First-principles data

## ordered Mg0.25Zn0.75Te (P-43m, cubic), (110) biaxial strain, ε = -3%
PBEsol results
remark: without LO-TO splitting
highest zone-center phonon frequency: 282 cm⁻¹